Calculated properties

Task: estimate the PBE result for the (010) surface of SnGeSb2Te5 (space group Cm) (9.3 Å film).
Answer: specific surface energy 0.17 J/m^2